The (100) surface of La4CoTe2 (space group I4/mmm) (4.8 Å film) was studied in DFT-PBEsol, where its E_vac − EF equals 2.81 eV. The (100) face of orthorhombic Ba3Pd2Ga2 (space group Immm) (10.9 Å slab) was studied in TASK, where its E_vac − EF equals 1.98 eV. Within r2SCAN+SOC, the (110) face of tetragonal InAu2Sb (space group P4/mmm) (5.6 Å slab) is found to have an E_vac − EF of 4.41 eV. The (100) face of tetragonal TiAlN (space group I-4m2) (4.2 Å slab) was studied in DFT-r2SCAN, where its E_vac − EF equals 3.30 eV. Within DFT-HSE06, the (110) face of monoclinic Ti4CN3 (space group P2/c) (7.6 Å slab) is found to have an E_vac − EF of 2.63 eV. The (100) face of tetragonal LuCuAs2 (space group P4/nmm) (9.5 Å slab) was studied in r2SCAN+SOC, where its E_vac − EF equals 4.53 eV. Within DFT-r2SCAN, the (100) face of tetragonal CaAgCuSi2 (space group I-4m2) (8.2 Å slab) is found to have an E_vac − EF of 3.95 eV. Within DFT-r2SCAN, a (001) thin film of Ir2Ni (approximately 12 Å thick, {110} in cubic notation, with rhodium replacing the outermost iridium) is found to have an E_vac − EF of 4.18 eV. A (100) thin film of PdAuSn6Sb2 (around 12 Å in thickness, indices relative to the ordered structure's axes, outermost Sn exchanged for Bi) was studied in DFT-PBEsol, where its E_vac − EF equals 4.13 eV. Within DFT-HSE06, the (11-20) face of rhombohedral BaSrIrGa (space group R3m) (4.3 Å slab) is found to have an E_vac − EF of 2.46 eV. A 2D sheet of monoclinic WSnS4 (space group C2/m) (2 ML) was studied in r2SCAN+D3(BJ), where its E_vac − EF equals 6.03 eV. The (10-10) surface of HfRhGe (space group P-62m) (5.7 Å film) was studied in DFT-r2SCAN, where its E_vac − EF equals 4.05 eV.